Calculations on Fr3P2 in C2/c with r2SCAN+rVV10 yield a states at Fermi level with spin-orbit coupling of 0.47 per eV per atom. With r²SCAN, we obtain for Nb2CuSb3 in P-4m2 a states at Fermi level with spin-orbit coupling of 0.55 per eV per atom. With r²SCAN, we obtain for TiTaW2 in F-43m a states at Fermi level with spin-orbit coupling of 1.11 per eV per atom and a cohesive energy with spin-orbit coupling of 6.85 eV/atom. Calculations on IrCuIn4 in I4/mcm with r²SCAN yield a states at Fermi level with spin-orbit coupling of 0.46 per eV per atom. With r²SCAN, we obtain for VSnSb in Fddd a states at Fermi level with spin-orbit coupling of 0.43 per eV per atom. Calculations on Cu12Au3Ga in P4/mmm with r²SCAN yield a states at Fermi level with spin-orbit coupling of 0.30 per eV per atom. With r²SCAN, we obtain for TaPt12Sn3 in P4/mmm a states at Fermi level with spin-orbit coupling of 0.22 per eV per atom. With r²SCAN, we obtain for Au2Zn in I4/mmm a states at Fermi level with spin-orbit coupling of 0.25 per eV per atom. Calculations on Ba4SrBi3O12 in C2/m with r²SCAN yield a states at Fermi level with spin-orbit coupling of 0.06 per eV per atom. With r²SCAN, we obtain for HfTiMnRh in P4mm a states at Fermi level with spin-orbit coupling of 0.19 per eV per atom and a cohesive energy with spin-orbit coupling of 5.33 eV/atom. Calculations on UAuGe in P63/mmc with r²SCAN yield a states at Fermi level with spin-orbit coupling of 0.93 per eV per atom. With r²SCAN, we obtain for La2Au2Si3 in Cmcm a states at Fermi level with spin-orbit coupling of 0.24 per eV per atom. With r²SCAN, we obtain for Y12Pd6Bi in Im-3 a states at Fermi level with spin-orbit coupling of 0.53 per eV per atom. With r²SCAN, we obtain for La4Cu2Au5 in P2/m a states at Fermi level with spin-orbit coupling of 0.71 per eV per atom. With r²SCAN, we obtain for Ce3Cu4Sn4 in Immm a states at Fermi level with spin-orbit coupling of 0.39 per eV per atom. With r²SCAN, we obtain for Co2Ni5Pt2 in C2/m a states at Fermi level with spin-orbit coupling of 0.95 per eV per atom and a cohesive energy with spin-orbit coupling of 4.76 eV/atom. With r2SCAN+rVV10, we obtain for Ba6SbSe4 in Cmcm a states at Fermi level with spin-orbit coupling of 0.12 per eV per atom. With r²SCAN, we obtain for Mg2NbPt3Bi3 in Cc a states at Fermi level with spin-orbit coupling of 0.07 per eV per atom. With r²SCAN, we obtain for YNi2Sb2 in P4/nmm a states at Fermi level with spin-orbit coupling of 0.39 per eV per atom. Calculations on La8InBi5 in I-4 with r2SCAN+rVV10 yield a states at Fermi level with spin-orbit coupling of 0.74 per eV per atom. Calculations on Au3AlBi2 in Pm with r²SCAN yield a states at Fermi level with spin-orbit coupling of 0.35 per eV per atom. Calculations on Sr3MnSb2O9 in P-3m1 with r2SCAN+U yield a states at Fermi level with spin-orbit coupling of 0.015 per eV per atom. Calculations on V5Ir2Pt4 in Pbam with r²SCAN yield a states at Fermi level with spin-orbit coupling of 0.68 per eV per atom and a cohesive energy with spin-orbit coupling of 5.73 eV/atom. With r²SCAN, we obtain for NiIr in P-6m2 a states at Fermi level with spin-orbit coupling of 1.22 per eV per atom and a cohesive energy with spin-orbit coupling of 5.44 eV/atom.